| formula | symmetry | case | theory | remark | formation energy [eV per atom] | observed |
|---|---|---|---|---|---|---|
| calcite CaCO₃ | - | - | r²SCAN | doubtful: it includes the strain energy of another functional's geometry | -2.44 | formation enthalpy -1207.6 kJ/mol (298 K) |
| Sn₂GeSSe₅ | Cm, no. 8 | isolated sheet, 1-layer slab | r2SCAN+D3(BJ) | - | -0.29 | - |
| tetragonal BiOBr | - | - | r2SCAN+D3(BJ) | - | -1.37 | formation enthalpy -297 kJ/mol |
| ScGaAlInO₆ | R3, no. 146 | - | BLYP | doubtful: it includes the strain energy of another functional's geometry | -2.47 | - |
| PtPd3Ni2Si3 | Amm2 | - | PBEsol | - | -0.72 | - |
| HfZr₃Sn₄S₈Se₈ | - | isolated sheet | PBE | - | -0.86 | - |
| SnPtS₄ | P2/m, no. 10 | - | PBE+D3(BJ) | - | -0.52 | - |
| Ti₂Zn₃Rh₃ | Fmmm, no. 69 | - | PET-OMAD-S (machine-learned potential) | - | -0.54 | - |
| Ca₃PI₃ | I4₁32, no. 214 | - | MACE-MPA-0 (machine-learned potential) | - | -1.64 | - |
| WNb2MoO10 | P-4m2 | - | PBEsol | - | -2.34 | - |
| K₂PdAs₂ | Cmcm, no. 63 | - | RPBE | doubtful: it includes the strain energy of another functional's geometry | -0.50 | - |
| AgTeSe₂ | I4/mmm, no. 139 | - | WC | doubtful: it includes the strain energy of another functional's geometry | -0.02 | - |
| 3R-TaS2 | R3m | sheet, 1 layer | PBE+rVV10L | - | -1.06 | - |
| InGa2Al2As5 | R3m | - | PBEsol | - | -0.32 | - |
| NbS₂Cl₂ | C2/m, no. 12 | isolated sheet, 1-layer slab | r²SCAN | doubtful: it includes the strain energy of another functional's geometry | -1.25 | - |
| chalcopyrite MgSiP₂ | - | - | PBE+D3 | - | -0.48 | - |